* cubic Sc2O3 in Ia-3, W interstitial defect, Δμi = 0 for all elements, relative to the elemental phases: HSE (remark: a lower state may be missing; an unsure finite-size correction; a hybrid suits this metal reservoir poorly; not checked against measurements) formation energy E_f of the defect with charge +6 for a Fermi level at the top of the valence band -9.86 eV
* Al7BN8 in Cm, Ca-for-Al substitution, ordered alloy, Wyckoff 4b, NN: 4 N, d_avg = 1.90 Å, growth limit of lowest defect formation energy, Δμ(Ca) = -1.53 eV, Δμ(Al) = -2.23 eV vs. elements: r2SCAN with HSE06 band edges (remark: the host itself is unstable; the chemical potentials are unsure; not converged with the cell's size; not checked against measurements) formation energy E_f of the defect with charge +2 for a Fermi level at the top of the valence band 1.08 eV
* ordered Mg0.125Zn0.875Se in F-43m, Zr-for-Zn substitution, ordered alloy, Wyckoff 4b, NN: 4 Se, d_avg = 2.47 Å, growth limit of lowest defect formation energy, Δμ(Zr) = -1.49 eV, Δμ(Zn) = -0.04 eV vs. elements: r2SCAN with HSE06 band edges (remark: not checked against measurements) formation energy E_f of the defect with charge +2 for a Fermi level at the top of the valence band -1.20 eV, formation energy E_f of the defect with charge +1 for a Fermi level at the top of the valence band 0.23 eV, formation energy E_f of the defect with charge 0 for a Fermi level at the top of the valence band 2.43 eV, energy of defect formation with the Fermi level at the gap centre 1.29 eV
* ceria (CeO2), Sr-for-Ce substitution, optimal growth conditions for doping, Sr at -4.96 eV and Ce at -8.97 eV on a chemical-potential scale where the pure elements are 0: r2SCAN with HSE06 band edges (remark: not checked against measurements) formation energy E_f of the defect with charge +2 for a Fermi level at the top of the valence band 1.29 eV, formation energy E_f of the defect with charge 0 for a Fermi level at the top of the valence band 2.80 eV, formation energy E_f of the defect with charge -2 for a Fermi level at the top of the valence band 4.76 eV, energy of defect formation with the Fermi level at the gap centre 1.13 eV